Computed values

formula  symmetry  theory  E$_f$ [eV per atom]
beta-Zn2V2O7  C2/m  r2SCAN  -2.22
BaCoSi2O6  Fdd2  r²SCAN+U  -2.73
Cs7Mn2F11  I4/mmm  r²SCAN+U  -2.96
orthorhombic Ho$_2$AlSi$_2$  Immm, #71  PBE  -0.72
Ra2LaBiO6  P4/mnc  r2SCAN  -2.55
hexagonal Li$_2$SrTiO$_4$  P6$_3$cm, #185  HSE06  -2.76
tetragonal K$_3$CrO$_8$  I$\bar{4}$2m, #121  PBE  -1.16
cubic Li$_3$La$_3$As$_4$  I$\bar{4}$3d, #220  r²SCAN+rVV10  -1.18